First-principles data

| formula | case | method | S_rel (298 K, 1 bar, separated reactants as zero) [J/(mol K)] | sum of Hirshfeld atomic charges Σq over the fragment from reactant 1 [e] |
|---|---|---|---|---|
| reactant complex of the gas-phase reaction Hf(CH3O)3Cp + SiH3NHSiH3 → Hf(N(SiH3)2)(CH3O)2Cp + CH3OH | singlet; second reactant: a molecular model of an imide bridge; surface modeled: silicon nitride | ωB97X-D3(BJ) | -237.0 | -0.02 |
| entrance-channel complex of the gas-phase GaF3 + HCl → GaClF2 + HF protolysis | singlet state | ωB97X-D3(BJ) | -109.6 | -0.27 |